First-principles data

When Au₂Tl₂I₃Br₅ in P1 is calculated with r2SCAN+rVV10, the hole eff. mass (directional harmonic avg.) is 1.316 mₑ, the highest zone-center phonon frequency of the computed cell is 238.9 cm^-1 and the alloy formation enthalpy from the C2/m parent compounds AuTlBr₄ and AuTlI₄ is -1.857 meV atom⁻¹.
We ran HLE17 on Ba3Sr3Te2Se4 in C2 and found that its hole eff. mass (directional harmonic avg.) is 0.608 mₑ.
When Mg₂Zn₂STe₃ in Cm is calculated with GGA-PBEsol, the hole eff. mass (directional harmonic avg.) is 0.299 mₑ, the shear modulus (VRH average) is 17.76 GPa, the Young's modulus (Voigt–Reuss–Hill average) is 47.25 GPa, the ν_VRH is 0.331 and the longitudinal acoustic velocity (polycrystalline average) is 3.977 km s⁻¹.
When SnSi3CGe3 in Pmm2 is calculated with SCAN, the hole eff. mass (directional harmonic avg.) is 0.131 mₑ.
We ran TASK on Pb₃Zn₂S₂Te₃ in Cm and found that its hole eff. mass (directional harmonic avg.) is 0.618 mₑ.
We ran DFT-LDA on Sr₂SCl₂ in R3̄m and found that its hole eff. mass (directional harmonic avg.) is 0.925 mₑ, its shear modulus (VRH average) is 18.37 GPa, its Young's modulus (Voigt–Reuss–Hill average) is 47.95 GPa, its second-order elastic constant C11 is 76.08 GPa and its second-order elastic constant C12 is 27.43 GPa.
We ran r²SCAN on CsNaHgO₂ in I4mm and found that its hole eff. mass (directional harmonic avg.) is 1.608 mₑ.
We ran TM on SrCaAlNbO₆ in F4̄3m and found that its hole eff. mass (directional harmonic avg.) is 1.145 mₑ.